Simulation summary

InAlO3 (R3c, #161) by GGA-PBEsol → harmonic average of the effective mass of holes over crystal directions 2.708 mₑ
2H-LiTaS2, -1.5% [1-100] uniaxial strain by GGA-PBEsol → harmonic average of the effective mass of holes over crystal directions 0.623 mₑ, energy relative to the unstrained structure 2.287 meV atom⁻¹, σ_uniaxial (tensile > 0) -3.008 GPa
Rb2SI4 (I4/mmm, #139) by rSCAN (remark: doubtful) → harmonic average of the effective mass of holes over crystal directions 3.995 mₑ
SiO2 (P6_322, #182) by r²SCAN+D4 → harmonic average of the effective mass of holes over crystal directions 1.676 mₑ